Calculations on Cs2NiH4 in I4/mmm with OFR2 (remark: doubtful: it includes the strain energy of another functional's geometry) yield an E_f of -0.2 eV per atom.